Simulation summary

## HfFeRhAl (space group F-43m, No. 216)
SevenNet-l3i5 (machine-learned potential) results
formation energy: -0.74 eV/atom